compound	symmetry	method	remark	energy of formation [eV per atom]	lab value
Cr3C2	Cmcm, No. 63	optPBE-vdW	doubtful: it includes the strain energy of another functional's geometry	-0.13	Cr3C2 (orthorhombic, Pnma): formation enthalpy = -87.8 kJ/mol (298 K)